DFT results

| Formula | Space group | Case | Method | Remark | Result |
|---|---|---|---|---|---|
| wurtzite AlN | P63mc | Mg on Al's site next to S on N's site, charge +1, spin 1/2, about Cs symmetry, nucleus: Al with 4 N at 1.87 to 1.90 Å, 4.63 Å from the atom with the most spin, mean of 2 alike | DD-PBE0 on HSE06 geometries | - | aluminum-27 nuclear quadrupole coupling eQV_zz/h -2.49 MHz; local spin population from Voronoi analysis 0.003 electrons |
| corundum (Al₂O₃) | - | Al-site Mn, charge +1, spin 3/2, about C3 symmetry, nucleus: Al with 6 O at 1.85 to 1.96 Å, 3.28 Å from the atom with the most spin, mean of 3 alike | r2SCAN on HSE06 geometries | the sign means little, as η is near 1 | aluminum-27 nuclear quadrupole coupling eQV_zz/h -1.73 MHz |